First-principles data

| compound | symmetry | case | theory | result |
|---|---|---|---|---|
| Bi₂NiNb₆ | P6̄2m | - | HSE | ΔHf 0.04 eV/atom |
| CrRb₂Cl₂Br₂ | I4/mmm | ferromagnetic (101) planes stacked antiferromagnetically | HSEsol | magnetization M 0.00 μB/atom |